Calculated properties

crystal; space group; case; method; remark; result
Zn2MoO4(TeO3); P2_1, no. 4; substitutional N on the O site, 2a (0.5, 0.11, 0.73); r2SCAN with HSE06 band edges; -; emission width at 300 K (electron capture at charge 0) 0.66 eV
ZnBeGe2N4; I-4, no. 82; substitutional C on the N site; r2SCAN with HSE06 band edges; further charges may be stable; emission width at 300 K (electron capture at charge 0) 0.52 eV
rubidium thorium fluoride (Rb2ThF6); P-62m, no. 189; substitutional La on the Th site; r2SCAN with HSE06 band edges; -; emission width at 300 K (electron capture at charge 0) 0.79 eV
Ti3W(PO4)6; R3, no. 146; Ti on the W site; r2SCAN with HSE06 band edges; -; emission width at 300 K (electron capture at charge -1) 0.77 eV
strontium lanthanum gallium oxide (SrLaGaO4); I4mm, no. 107; substitutional Li on the Sr site; r2SCAN with HSE06 band edges; -; emission width at 300 K (electron capture at charge 0) 0.63 eV
lanthanum beryllium aluminum sulfide (La3BeAlS7); P6_3, no. 173; substitutional Zr on the La site; r2SCAN with HSE06 band edges; -; emission width at 300 K (hole capture at charge 0) 0.37 eV
tetragonal SrTiO3; I4/mcm, no. 140; substitutional Ni on the Ti site; r2SCAN with HSE06 band edges; "further charges may be stable; By its imaginary polar vibration the perfect crystal would distort at 0 K, and these numbers are for the undistorted form"; emission width at 300 K (electron capture at charge 0) 0.67 eV
scandium indium oxide (ScInO3); R-3, no. 148; O vacancy; r2SCAN with HSE06 band edges; further charges may be stable; emission width at 300 K (hole capture at charge +1) 0.61 eV